formula, symmetry, system, theory, remark, result
TiPd14Sn, "P4/mmm, No. 123", "V_Pd^{0} (site 4 of 5), supercell of 32 atoms", optPBE-vdW, -, density of states within about 0.4 eV of the Fermi energy 0.984 states/eV per atom
1T-tantalum diselenide, "P-3m1, No. 164", -, r2SCAN+D3(BJ), -, density of states within about 0.4 eV of the Fermi energy 0.473 states/eV per atom
Ta5W2CN6, "P3m1, No. 156", "O_N (site 3 of 6), dopant: O, 16.7%", HSEsol, -, density of states within about 0.4 eV of the Fermi energy 0.220 states/eV per atom
WMn2, "P63/mmc, No. 194", "Co_Mn (site 1 of 2), dopant: Co, 12.5%", DFT-r2SCAN, -, density of states within about 0.4 eV of the Fermi energy 1.041 states/eV per atom
MgY2S3, "P-3m1, No. 164", "V_S^{0} (next to 3 Mg and 3 Y), supercell of 24 atoms", TM, -, density of states within about 0.4 eV of the Fermi energy 0.278 states/eV per atom
Co2Al5, "P63/mmc, No. 194", "Ir_Co (12-fold site), on 1 of 8 sublattice sites", mBEEF, -, density of states within about 0.4 eV of the Fermi energy 0.248 states/eV per atom
AgSn2Sb3, "Cc, No. 9", "In_Sn (site 2 of 2), on 1 of 12 sublattice sites", DFT-PBEsol, -, density of states within about 0.4 eV of the Fermi energy 0.209 states/eV per atom
Hf3Zr2S8Te2, "P-3m1, No. 164", -, r2SCAN+D3(BJ), -, density of states within about 0.4 eV of the Fermi energy 0.191 states/eV per atom
V3S5, "P-1, No. 2", "Hf_V (site 2 of 4), on 1 of 12 sublattice sites", DFT-r2SCAN, doubtful, density of states within about 0.4 eV of the Fermi energy 0.430 states/eV per atom; spin polarisation in the vicinity of the Fermi level 33.85 %; net μ_spin per cell 12.01 μ_B; maximum spin magnetic moment on a single atom 1.817 μ_B
Hf2FeIr2CoGa2, "P-4m2, No. 115", "Al_Ga, dopant: Al, 25%", DFT-PBEsol, -, density of states within about 0.4 eV of the Fermi energy 0.416 states/eV per atom; spin polarisation in the vicinity of the Fermi level 1.59 %; net μ_spin per cell 1.633 μ_B; maximum spin magnetic moment on a single atom 0.961 μ_B
Pt8Au, "I4/mmm, No. 139", -, r2SCAN+SOC, -, density of states within about 0.4 eV of the Fermi energy 1.271 states/eV per atom
CaIrAl4Si2, "P4/mmm, No. 123", "Sr_Ca, on 1 of 4 sublattice sites", HSE12s+SOC, -, density of states within about 0.4 eV of the Fermi energy 0.177 states/eV per atom
Ag4Cu8O15F, "P1, No. 1", -, DFT-r2SCAN, -, density of states within about 0.4 eV of the Fermi energy 0.406 states/eV per atom
Al4N2PAs, "P3m1, No. 156", "Si_As, on 1 of 4 sublattice sites", OFR2, -, density of states within about 0.4 eV of the Fermi energy 0.080 states/eV per atom
Hf3Ti2VN6, "P3m1, No. 156", -, DFT-PBEsol, -, density of states within about 0.4 eV of the Fermi energy 0.448 states/eV per atom
TiMoC, I41md, -, HISS, -, density of states within about 0.4 eV of the Fermi energy 0.421 states/eV per atom